First-principles data

initially clean amorphous InGaZnO4 with 3.4 O atoms per nm² replaced by S, A = 1.16 nm² per surface cell by r²SCAN+rVV10 (remark: one patch of a glass that a learned potential made) => mean Bader charge before the modification (surface Zn bonded to 1 S of the added atoms) 1.30 e, mean Bader charge after the modification (surface Zn bonded to 1 S of the added atoms) 1.17 e, mean length of the intact back bonds to O before the modification (surface Zn bonded to 1 S of the added atoms) 1.970 Å, mean length of the intact back bonds to O after the modification (surface Zn bonded to 1 S of the added atoms) 1.968 Å
Si2N2O (Cmc21), vacancy of O next to a vacancy of O, charge -1, spin 1/2, about Cs symmetry, nucleus: O with 2 Si at 1.63 Å, 3.62 Å from the atom with the most spin by DD-PBE0 on HSE06 geometries => isotropic ¹⁷O hyperfine coupling a -2.12 MHz, axial ¹⁷O hyperfine coupling b (A∥ = a + 2b) -0.51 MHz, quadrupole coupling eQVzz/h of ¹⁷O -5.17 MHz, net spin on the atom (in its Voronoi cell) 0.004 electrons
aqueous cleavage of the Sn-O bond of Sn(OH)3-OGa(OH)2(H2O) (a cluster model of an oxide of In, Ga, Zn or Sn, such as IGZO or ITO) by HF2⁻, 3 additional explicit water molecules, 1 M etchant, pathway in which the metal first binds the incoming group by B3LYP-D4/C-PCM (remark: this method missed its lab check; the metal has fewer neighbors than in many solids, so may react far more easily than its film; the metal may hold too few waters; ωB97M-V's barriers on metals are below measured ones; forms with a further bridge, which can be much lower, were left out) => Gibbs energy rise at 25 °C (between the two points that set ωB97M-V's barrier) 42.2 kJ/mol
Sn_6 cluster on uncovered β-Mo2N(001), prior to any reaction with the substrate by PBEsol (remark: the same calculation in r2SCAN+rVV10 missed its lab check) => energy of the heaped or upright form less the flat-lying form 0.13 eV